Simulation summary

Calculations on a missing oxygen atom near the interface of o-Hf₀.₅Zr₀.₅O₂(100) on a-SiO₂ (2.1 Å from interface 2 in a-SiO₂, coordinated by 2 Si) with hybrid DFT (HSE06) (remark: one site in one model; a metastable level; not converged with the cell's size; this method missed its lab check; includes rebonding) yield a vertical level above valence band of orthorhombic Hf0.5Zr0.5O2 (charge +2 to +1) of 5.47 eV, a Franck-Condon relaxation energy in charge state +1 after the vertical transition from +2 of 3.11 eV and an offset ΔQ of the potential energy minima in the configuration coordinate diagram, +2/+1 of 18.7 amu^½ Å.